{"formula": "Ir₇Co₃", "sg": "C2/m", "xc": "r²SCAN", "formation energy [eV/atom]": 0.04}
{"formula": "pyrochlore holmium tin oxide", "xc": "r2SCAN+rVV10", "shear modulus [GPa]": 107, "Young's modulus [GPa]": 271}
{"formula": "NaAg2Mg2Ga3S8", "sg": "P-4", "xc": "the study of doping limits (r2SCAN, against HSE06's band edges)", "n-type doping limit below the conduction-band bottom [eV]": 0.98, "p-type doping limit above the valence-band top [eV]": 1.07, "lower doping limit [eV]": 0.98}
{"formula": "RuCd₂Cl₆", "sg": "C2/m", "xc": "HSE", "calculated least direct gap [eV]": 3.16}
{"formula": "NaBa4B3N6", "sg": "Im-3m", "xc": "r2SCAN+rVV10", "formation energy [eV/atom]": -1.23}
{"formula": "BeCu₁₅B₁₆PSe₃₁", "sg": "P1", "xc": "GGA-PBEsol", "bulk modulus [GPa]": 102}
{"formula": "NiWO4", "sg": "P2/c", "case": "(010) surface", "xc": "r2SCAN+U", "ionization energy [eV]": 6.96}
{"formula": "Sc5Ir4Sn", "sg": "P4/m", "xc": "GGA-PBEsol", "volume [Å³/atom]": 17.3}
{"formula": "EuYPd6", "sg": "P4/mmm", "xc": "r²SCAN", "shear modulus [GPa]": 49, "Young's modulus [GPa]": 130}
{"formula": "Ta₈As₃Se", "sg": "P4mm", "xc": "r2SCAN+rVV10", "shear modulus [GPa]": 85, "Young's modulus [GPa]": 202}
{"formula": "Al₁₈Zn₇Mo₉MgGe(100) slab", "sg": "P1", "xc": "the study of adsorption in HSE06+D4 (starting from r2SCAN's structures)", "adsorption energy of N by HSE06+D4 [eV]": -1.36}
{"formula": "AlReSi", "sg": "Cmcm", "xc": "r²SCAN", "density [g/cm³]": 9.93, "cohesive energy [eV/atom]": 5.74}